DFT results

PBEsol on HSE06 geometries predicts that S on C's site next to vanadium (V, which isn't a vacancy) on Si's site in 4H-SiC (P63mc) (4H polytype, charge 0, spin 3/2, on the quasi-cubic site of C and the quasi-cubic site of Si, about Cs symmetry, nucleus: Si with 4 C at 1.81 to 1.91 Å, 3.2 Å from the atom with the most spin, mean of 2 alike) (remark: the isotropic part lacks core polarization) has a ²⁹Si Fermi contact term of -19.6 MHz and a ²⁹Si dipolar hyperfine coupling T (A∥ = a<sub>iso</sub> + 2T) of -0.38 MHz.
DD-PBE0 on HSE06 geometries gives Se on Si's site next to interstitial H in diamond cubic Si (Fd-3m) (charge 0, spin 1/2, about C3v symmetry, nucleus: Si with 4 Si at 2.35 to 2.36 Å, 3.86 Å from the atom with the most spin, mean of 3 alike) (remark: the cell is far too small for this state; the isotropic part lacks core polarization) a ²⁹Si Fermi contact term of -19.8 MHz and a ²⁹Si dipolar hyperfine coupling T (A∥ = a<sub>iso</sub> + 2T) of -0.59 MHz.